First-principles data

At the MS-B86bl level, rhombohedral Co3Ni2Cu2 (R3m) (pressurized to 3 GPa) shows a calculated bandgap of 0.0 eV.
According to DFT (r2SCAN), monoclinic Ag2BiGaSe4 (C2/m) (with the lattice vectors of Ag2BiInSe4) has a calculated bandgap of 0.0 eV.
At the r2SCAN+rVV10 level, CsFeO2 (Fd-3m) (remark: not the ground state) shows a ΔHf of -1.7 eV atom⁻¹.
At the DFT (r2SCAN) level, rhombohedral thallium(I) hexafluoroantimonate (R-3m) (C2/m starting geometry) shows a ΔHf of -2.5 eV atom⁻¹.